{"compound": "amorphous In-Ga-Zn oxide (In:Ga:Zn = 3:1:1)", "system": "O atom (bonded to 1 In and 3 Ga; 2.41 Å from the defect) at an O vacancy (charge +2; the missing O was bonded to 1 In and 2 Ga; nearest metals Ga at 2.1 Å, Ga at 2.2 Å, In at 2.8 Å, In at 3.4 Å and In at 3.5 Å)", "method": "DFT (r2SCAN)", "remark": "not checked against measurements; a learned potential made the glass; without the cell's charged background, about 0.2 eV higher per unit of positive charge; with the core hole its sign may differ", "ΔE_B(O 1s, initial state) with respect to the pristine-film O average [eV]": 0.50, "O 1s binding energy shift without final-state effects, relative to the same atom in the absence of the defect [eV]": 0.64}
{"compound": "Cl at the Σ5 (310)[001] symmetric tilt boundary in body-centred cubic W", "system": "1.26 solute atoms per nm²", "method": "DFT (r2SCAN)", "remark": "this method missed its lab check", "minimum segregation energy over all sites, relative to the most stable bulk W site (negative if bound) [eV]": -2.34}
{"compound": "clean Co(0001)", "system": "Cl atom (bonded to B, and to Co of the surface; one of 3 alike) of intact adsorbed BCl3, coverage 1.19 per nm²", "method": "r2SCAN ΔSCF on r2SCAN+rVV10 geometries", "remark": "not checked against measurements; at best metastable, as a reacted form is lower", "Cl 2p3/2 binding energy shift relative to Cl bonded to B in gas-phase BCl3 (work function of the adsorbate-free surface added) [eV]": -2.86, "Cl 2p3/2 BE shift, initial-state part (adsorbate-free surface WF added, reference: Cl bonded to B in gas-phase BCl3) [eV]": 0.39, "Cl 2p3/2 BE shift due to final-state effects, referenced to Cl bound to B in BCl3 vapor (WF of the adsorbate-free surface added to the BE) [eV]": -3.25}
{"compound": "amorphous indium gallium zinc oxide with an atomic ratio of In:Ga:Zn = 10:1:1", "system": "O atom (neighbours In at 2.08 Å (which has 5 O), In at 2.18 Å (5 O), In at 2.27 Å (4 O), In at 2.35 Å (5 O); 2.91 Å from the defect) at an O vacancy holding two H (charge 0; as two H on metals; the missing O was bonded to 2 In and 1 Ga; nearest metals In at 1.8 Å, In at 2.1 Å, Ga at 2.9 Å, In at 3.2 Å and In at 3.5 Å)", "method": "LAK ΔSCF on r2SCAN geometries", "remark": "not checked against measurements; a learned potential made the glass", "O 1s core-level shift (CLS) from the mean O binding energy in the pristine film [eV]": 0.03}
{"compound": "surface reaction Rh(acac)3* -> Rh(CH3C(O)CHC(CH2)O)(acac)2* + H* on the (211) surface of Rh precovered with 10.1 H per nm²", "system": "1.78 nm² cell, acac: acetylacetonate", "method": "harmonic transition-state theory on RPBE//rev-vdW-DF2", "remark": "any barrier to entering the layer is left out; may be too fast, as any rise to the separated fragments isn't counted", "log10(reaction probability per collision from the gas) at 300 °C, site blocking by the layer ignored": -22.8}
{"compound": "clean (100)-oriented TiN surface", "system": "Sn atom (bonded to 4 N) of intact adsorbed Sn(NMe2)4, coverage 0.86 per nm²", "method": "r2SCAN on r2SCAN+rVV10 geometries", "remark": "at best metastable, as a reacted form is lower", "net Bader charge of the tin atom in the ground state [e]": 2.06, "Bader atomic charge q(Sn) in the core-hole final state, hole charge counted [e]": 2.03, "Bader electron gain ΔN of the adsorbate in response to core ionization (overestimates the transferred charge)": 1.06}
{"compound": "4H-silicon carbide", "system": "Au_{Si} center, 4H polytype, charge 0, spin 3/2, on the hexagonal site of Si, about C3v symmetry, nucleus: Au with 4 C at 2.12 to 2.13 Å, part of the defect and with the most spin", "method": "PBEsol on HSE06 geometries", "spin density integrated over the atom's Voronoi cell [electrons]": 0.592}
{"compound": "amorphous In-Zn oxide (In:Zn = 1:5)", "system": "O atom (bonded to 1 In and 3 Zn; 3.62 Å from the defect) at an O vacancy (charge +2; the missing O was bonded to 1 In and 3 Zn; nearest metals Zn at 2.2 Å, In at 2.3 Å, Zn at 2.3 Å, Zn at 2.5 Å and Zn at 3.3 Å)", "method": "HSE06 on r2SCAN geometries", "remark": "such values missed their lab check; a learned potential made the glass", "¹⁷O quadrupole coupling constant (C_Q) [MHz]": 3.64}
{"compound": "bixbyite indium oxide", "space_group": "Ia-3, no. 206", "system": "Ga_{In}–N_{O} pair, charge +3, spin 1, on the In site with 6 O at a mean 2.19 Å, about C1 symmetry, nucleus: O with 1 N at 1.25 Å and 2 In at 2.44 to 2.48 Å, 1.25 Å from the atom with the most spin", "method": "DD-PBE0 on HSE06 geometries", "remark": "the ground state is unsure", "¹⁷O isotropic hyperfine coupling constant [MHz]": -26.6, "¹⁷O anisotropic hfi parameter (A∥ − a)/2 [MHz]": 28.1, "quadrupolar coupling constant χ of oxygen-17 [MHz]": -6.90, "spin density integrated over the atom's Voronoi cell [electrons]": 0.615}
{"compound": "MoO2Br2* + Al* → MoO2Br* + AlBr* on Mo(110) (14.3 Al/nm² precoverage)", "system": "1.12 nm² cell", "method": "harmonic transition-state theory on r2SCAN+rVV10//rev-vdW-DF2", "remark": "the same calculation in rev-vdW-DF2 missed its lab check on clean surfaces' barriers; an adsorbed state may be short-lived; it may split as it lands; may be too fast, as any rise to the separated fragments isn't counted", "log₁₀(k_1/s⁻¹), forward step, per site with θ = 1 for each adsorbed reactant, T = 200 °C": 1.5, "log₁₀(k_1/s⁻¹), forward step, per site with θ = 1 for each adsorbed reactant, T = 300 °C": 3.5, "log₁₀(k_1/s⁻¹), forward step, per site with θ = 1 for each adsorbed reactant, T = 400 °C": 4.9}
{"compound": "tantalum nitride", "space_group": "P-62m, no. 189", "system": "K diffusion via vacancies, on Ta's site, paired with a vacancy of Ta", "method": "DFT (r2SCAN)", "remark": "this method missed its lab check; may not be converged with the cell's size", "activation energy of diffusion at a fixed vacancy concentration [eV]": 4.21}
{"compound": "AlN, layered hexagonal, buckling suppressed by constraint, Nd dopant on 4.17% of cation sites", "system": "stress-free, one quasi-random Al46Nd2N48 cell", "method": "DFT (PBEsol)", "remark": "not checked against measurements", "energy relative to the wurtzite phase [meV per formula unit]": 210.7}
{"compound": "hydrogenated a-SiC containing 42 atom % H (Si40C44H60 supercell)", "system": "reaction Si-CH3 + HBr → Si-Br + CH4 of one molecule with one Si-CH3 bond, at one 1.89 Å bond picked for a low product, with the attacked Si bonded to 4 C, and the leaving C to 3 H and 1 Si at angles of 104°, 109° and 122° to the bond", "method": "r2SCAN on r2SCAN+rVV10 geometries", "remark": "barely checked against measurements; the glass is a bond-switching model; probably about 0.2 eV too low, to judge by coupled cluster on molecules; the highest of 2 saddles; a higher saddle may lie on the way", "transition-state energy relative to the gas-phase molecule and pristine glass [eV]": 1.96, "activation barrier ΔE‡ referenced to the molecule's most stable precursor state at the bond [eV]": 1.92}
{"compound": "vapor-phase protolysis Si(CH3)3(N(CH3)2) + PH3 -> CH3N(CH3)Si(CH3)2PH2 + CH4", "method": "PBE0-D3(BJ)//ωB97X-D3(BJ)", "remark": "the same calculation in ωB97M-V missed its lab check on activation energies", "activation enthalpy at 298 K relative to the separated reactants on the singlet surface [kJ/mol]": 239.6}
{"compound": "the reaction CH2NH2* → CHNH2* + H* on Al/Cu-terminated η2-CuAl(001) (axes b < c < a)", "method": "RPBE//rev-vdW-DF2", "remark": "a much lower path may exist", "barrier height from the adsorbed reactant to the transition state [eV]": 1.67}
{"compound": "wurtzite AlN", "space_group": "P63mc", "system": "Si on Al's site next to interstitial N, charge -1, spin 1/2, about C1 symmetry, nucleus: N with 3 Al at 1.84 to 1.95 Å and 1 Si at 1.85 Å, 1.85 Å from the atom with the most spin", "method": "hybrid DFT (HSE06)", "remark": "this charge is never the stable one; the sign means little, as η is near 1", "¹⁴N nuclear quadrupole coupling constant [MHz]": -1.26, "η_EFG": 0.98}
{"compound": "SiO2/Si(001) (biaxial strain: 1.5%, compressive)", "system": "O atom (bonded to 2 Si at 1.64 to 1.68 Å with an angle of 135°; 3.0 Å from the defect's centre; 0.4 Å into the Si from the interface) at a Si vacancy (charge -1; spin moment 1 μB; 2.1 Å into the Si from the interface) in a stack", "method": "r2SCAN ΔSCF on HSE06 geometries", "remark": "atoms' shifts narrowly missed their lab check; one small model of the interface; the mean of any spin-split line", "O 1s binding energy shift with respect to the same atom without the defect [eV]": -0.74}
{"compound": "amorphous phase of InGaZnO4 (3 K/ps quench)", "system": "Ga atom (bonded to 4 O; 2.98 Å from the defect) at an O vacancy with one H 2.1 Å away (charge -1; as H on metal; the missing O was bonded to 2 In, 1 Ga and 1 Zn; the metals nearest to the vacant site are In at 1.3 Å, In at 2.1 Å, Ga at 2.3 Å, Zn at 2.7 Å and Ga at 3.4 Å)", "method": "LAK on r2SCAN geometries", "remark": "such values missed their lab check; a learned potential made the glass; metals trap two of the electrons, and in HSE06 such forms are almost never as stable as charge +1", "⁷¹Ga C_Q [MHz]": -22.1}
{"compound": "anatase (titanium dioxide)", "system": "Ni_{Ti} center, net spin 2 μB at charge +2 and 1 μB at charge +1", "method": "DD-r2SCAN", "remark": "the same atoms are lower as another defect; such values missed their lab check", "accepting-mode phonon energy ħΩ for charge state +2, along the +2/+1 configuration coordinate [meV]": 35, "E(q = +1, R_eq of q = +2) − E(q = +1, R_eq of q = +1) [eV]": 1.21, "electron–phonon coupling strength (Huang–Rhys factor) in charge state +1, from the geometry of charge state +2": 24, "accepting-mode phonon energy ħΩ for charge state +1, along the +2/+1 configuration coordinate [meV]": 44, "emission FWHM at 0 K for electron capture in charge state +2 [eV]": 0.52}
{"compound": "hydrogen interstitial (H_i) in amorphous In-Al oxide with In:Al = 2:1", "system": "mean over sites", "method": "HSE06 (relaxed in HSE06)", "remark": "a learned potential made the glass; not checked against measurements; the RPA puts such levels lower in energy", "position of the (+1/-1) defect level below the bottom of the conduction band (hydride centres only in the -1 state) [eV]": -0.75}
{"compound": "reaction HI* → H* + I* on Ru(0001) precovered with 1.9 chd per nm²", "system": "1.59 nm² cell, chd: 1,3-cyclohexadiene", "method": "harmonic transition-state theory on rev-vdW-DF2", "remark": "this method missed its lab check on clean surfaces' barriers; the saddle is mainly another motion than the bond's breaking", "log10 k_fwd (s⁻¹) at 200 °C": 13.0, "log10 k_fwd (s⁻¹) at 300 °C": 13.1, "log10 k_fwd (s⁻¹) at 400 °C": 13.1, "log10 of the reverse rate constant in s⁻¹ at 300 °C, per site at unit coverages": -6.6}
{"compound": "β-silicon nitride", "system": "Mg_{Si}–Ti_{Si} pair, net spin 0 μB at charge 0 and 1 μB at charge -1, in a metastable form at charge -1", "method": "DFT (r2SCAN)", "remark": "the spin is unsure; such energies were too low in their lab check", "vertical emission energy for radiative electron capture at charge state 0 [eV]": 1.60, "vertical valence-band-to-defect transition energy, initial charge 0 [eV]": 3.39}
{"compound": "polar o-HfO2 co-doped with cation-site La (3.12%) and anion-site H (1.56%)", "system": "stress-free, one quasi-random Hf31LaO63H cell", "method": "DFT (r2SCAN)", "remark": "not checked against measurements", "mean optical dielectric constant": 4.71}
{"compound": "HfZrO4", "space_group": "Pc", "system": "W on Hf's site next to a vacancy of O, polar orthorhombic phase, Hf and Zr in alternate (001) planes, charge +2, on the O site with 2 Hf at 2.13 to 2.25 Å and 2 Zr at 2.13 to 2.26 Å, atom: O with 1 W at 1.85 Å, 1 Hf at 2.27 Å and 1 Zr at 2.29 Å, 1.9 Å from the defect", "method": "r2SCAN ΔSCF", "remark": "such values missed their lab check; the ground state's spin is unsure", "O 1s XPS chemical shift vs. the equivalent site in the defect-free crystal [eV]": 1.02, "O 1s XPS chemical shift vs. the mean of all oxygen sites in the defect-free crystal [eV]": 0.80, "initial-state component of the oxygen 1s XPS chemical shift, referenced to the same crystallographic site in the defect-free host [eV]": 1.42, "final-state relaxation contribution to the O 1s BE shift from the perfect-lattice value at the same site [eV]": -0.40}